DFT results

TaPF (P3m1) | PBE+D3(BJ) | volume: 16.3 Å³ per atom
Y3AlN4 (P3m1) | PET-OMat-S (machine-learned potential) | volume: 16.4 Å³ per atom
LuPbAsI2 (P-6m2) | rVV10 | density: 5.410 g/cm³ | mean distance to the nearest neighbour: 3.067 Å | lattice constant a: 4.577 Å | lattice constant c: 12.03 Å | mean distance from the Lu site to its 3 nearest neighbours: 2.643 Å
MnCu7As4 (Amm2) | DFT-PBE | formation energy: -0.01 eV per atom
CuAu-ordered InGaSb2 (P-4m2) | DFT-PBE | elastic constant C44: 29.32 GPa | Poisson's ratio (Hill average): 0.261 | Vickers hardness (empirical estimate): 3.440 GPa | longitudinal speed of sound in a polycrystal: 3.628 km/s | transverse speed of sound in a polycrystal: 2.063 km/s | elastic Debye temperature: 212.4 K
SnSi5C6 (P3m1) | DFT-PBE | hole mass (harmonic mean over directions): 0.569 m_e
KBiTi2O6 (Fm-3m), at p = 6 GPa | HSE06+D3(BJ)-ATM | calculated smallest direct gap: 3.394 eV; vs lab value: K0.5Bi0.5TiO3 (alloy, P4mm) at ambient pressure: optical gap 3.01 eV (ceramic, direct-gap Tauc plot, UV-visible Tauc plot)
α-quartz SiO2 (P3121) | RPBE (remark: doubtful: it includes the strain energy of another functional's geometry) | energy relative to the P41212 structure: 16.78 meV/atom